Y4As3F3 (space group P2/m), substitutional O impurity at the F site (O_F) (2-fold site), 16.7% O by r²SCAN (remark: doubtful) => total magnetization of the cell 0.333 Bohr magnetons, max. atomic spin moment m_s 0.046 Bohr magnetons
Ag5PS4ICl (space group Pm) by GGA-PBE => theoretical density 5.073 g/cm^3, mean distance to the closest neighbouring atom 2.375 angstrom, average distance d_avg from Cl to the 3 nearest atoms 2.653 angstrom, average distance d_avg from I to the 3 nearest atoms 2.862 angstrom
calcite-type indium borate, substitutional Hg impurity at the B site (Hg_B), 1 in 8 by PW91 => calculated largest E_g near the Fermi energy 1.653 eV, calculated E_gap (HOMO-LUMO) 0.000 eV; vs measured: undoped InBO3 (calcite type, R-3c): band gap = 5.3 eV (powder)
CoNi2, slab cut parallel to the (0001) plane, about 12 Å thick ({111} on the underlying cubic axes), with Pt for the outermost Ni by GGA-PBEsol => mean distance to the closest neighbouring atom 2.432 angstrom, separation of the outermost nuclei along the surface normal 10.44 angstrom, nearest-neighbour distance from a substitution site to the rest of the slab 2.648 angstrom
HfSSe (space group P3m1), 2D form, 1 layer by PBE+D3(BJ) => CBM depth below vacuum 4.97 eV
Bi5SbSe3Te3 (space group P3m1) by HSEsol (remark: doubtful: the step to a band edge, which was taken from another method's bands, may not hold here) => calculated E_gap (HOMO-LUMO) 0.000 eV
AuSbTe2 (11-20) (space group R3m), 6.2 Å film by GGA-PBE => work function Φ 4.71 eV
SrCaPbTiO6 (space group I-4) by SCAN (remark: doubtful: it includes the strain energy of another functional's geometry) => formation enthalpy -2.68 eV/atom